According to r2SCAN+rVV10, the band of the bend of OH bonded to Hf and Si (mixed with the Si-O stretch of OH bonded to Si; bend of OH bonded to Si; the higher in wavenumber of 2 such; 2 modes per cell) at the reacting site before the step Hf-O-H* + TiCl4 → Hf-O-TiCl3* + HCl (earlier: HfCl4 binds at O-H and loses Cl as HCl, then H2O replaces the grafted group's Cl with OH, releasing HCl (three times)) on α-cristobalite SiO2(101) with 4.9 single silanols per nm² (1.6 nm² cell) has a contribution of the assigned motion to the band of 34 %.